Calculated properties

Calculations on gaseous Si(NMe2)3(NEtMe) with PBE0-D3(BJ) yield a permanent dipole moment of 0.08 D, an E(HOMO) of -5.83 eV, a calculated E_LUMO − E_HOMO of 5.58 eV, an E_ZPE of 947.3 kJ mol⁻¹, a molar entropy under standard conditions of pressure, 298 K of 595 J/(mol K) and a harmonic frequency of the strongest IR band of 2972 cm-1.
Calculations on gaseous c-C4F6 (name: hexafluorocyclobutene) with ωB97M-V without VV10//ωB97X-D3(BJ) yield a total dipole moment of 1.42 D and a rotationally averaged electronic polarisability in the static limit of 7.47 Å3.
Calculations on gaseous Co(C6H10O)(C5H5) (C6H10O has SMILES C=CCOCC=C) (from the crystal with space group P21/c, 4 formula units per primitive cell) with rev-vdW-DF2 yield a total dipole moment of 2.04 D and a ⟨Co–C⟩ of 2.052 Å.
With scalar-relativistic r2SCAN, we obtain for a pair of neutral Fe and Sn atoms in vacuum (lowest-lying state found, taken as positive with the positive pole at Sn) a dipole moment at a separation of 0.7 Å of -0.07 D, a dipole moment at a separation of 0.8 Å of 0.96 D, a dipole moment at a separation of 0.9 Å of -1.48 D, a dipole moment at a separation of 1 Å of -0.05 D, a dipole moment at a separation of 1.1 Å of -1.63 D and a dipole moment at a separation of 1.2 Å of -1.29 D.